Calculated properties

crystal & space group & system & theory & remark & ΔE$_{sub}$ [eV] \\
\hline
SiGe & P-6m2 & Mn on the Si site (Mn$_{\mathrm{Si}}$), 1 in 18 & RPBE & doubtful: it includes the strain energy of another functional's geometry & 1.52 \\
lanthanum iron aluminum oxide La$_2$FeAlO$_6$ & R-3 & Mg on the Fe site (Mg$_{\mathrm{Fe}}$), 1 in 4 & DFT (PBEsol) & - & -3.58 \\